[r²SCAN] CNb2Si (R-3m, rhombohedral), external pressure of 5 GPa: density of states within about 0.2 eV of the Fermi level = 0.565 states/eV per atom, mean Fermi velocity = 4.583 10⁵ m/s
[LDA+SOC] NTa (P6_3/mmc, hexagonal), with the lattice vectors of ZrN: density of states within about 0.2 eV of the Fermi level = 0.284 states/eV per atom
[optB86b-vdW] CoIr2Si6 (Immm): density of states within about 0.2 eV of the Fermi level = 0.354 states/eV per atom
[PBE+D3(BJ)] AsGaInSb (R3m, rhombohedral), (0001)-plane biaxial strain: +1%: density of states within about 0.2 eV of the Fermi level = 0.090 states/eV per atom
[GGA-PBE] MnRuGa2 (P4/mmm): density of states within about 0.2 eV of the Fermi level = 0.547 states/eV per atom, mean Fermi velocity = 3.854 10⁵ m/s, spin polarisation near the Fermi level = -35.43 %, largest spin moment on one atom = 2.523 μB
[PW91] Cr3Si-type Nb3Rh, under uniaxial strain of +3% in the [110] direction: density of states within about 0.2 eV of the Fermi level = 0.806 states/eV per atom
[LDA (VWN)] AuBiH4 (Cmmm, orthorhombic), external pressure of 6 GPa: density of states within about 0.2 eV of the Fermi level = 0.201 states/eV per atom
[GGA-PBEsol] Cd3Cu5 (Pmm2, orthorhombic), with the lattice vectors of Cd3Zn5: density of states within about 0.2 eV of the Fermi level = 0.345 states/eV per atom